Simulation summary

compound & symmetry & theory & result \\
\hline
monoclinic SrAs₂O₄ & C2 & r²SCAN+rVV10 & upper-bound estimate of the polarization reversal barrier E_b 51.8 meV per atom; upper bound on the polar well depth 51.8 meV per atom; upper bound on the theoretical polarization switching field 16.4 MV/cm; energy of the nonpolar reference structure relative to the polar phase 51.8 meV per atom \\
monoclinic Cu₂SiS₃ & - & DFT-r2SCAN & upper-bound estimate of the polarization reversal barrier E_b 137 meV per atom; upper bound on the polar well depth 96.1 meV per atom; upper bound on the theoretical polarization switching field 96.6 MV/cm \\
orthorhombic Be₂PN₃ & Cmc2₁ & DFT-r2SCAN & upper-bound estimate of the polarization reversal barrier E_b 303 meV per atom; upper bound on the polar well depth 203 meV per atom; upper bound on the theoretical polarization switching field 104 MV/cm; energy of the nonpolar reference structure relative to the polar phase 203 meV per atom \\